Q: What does DFT (PBEsol) give for ordered PuOI0.75Cl0.25 (I4mm)?
A: The magnetization M is 1.7 μB per atom.

Task: estimate the r2SCAN meta-GGA result for FeCoPt4Ni4 (P4mm).
Answer: magnetization M 1.0 μB per atom

Q: What does HISS give for the (001) surface of Cr4AlTe8 (F-43m) (16.6 Å film)?
A: The magnetization M is 0.9 μB per atom.

Q: What does DFT (PBEsol) give for a (001) film of RbTiSe2 (about 8 Å thick (on the ordered crystal's own axes), with S for the outermost Se)?
A: The magnetization M is 0.2 μB per atom.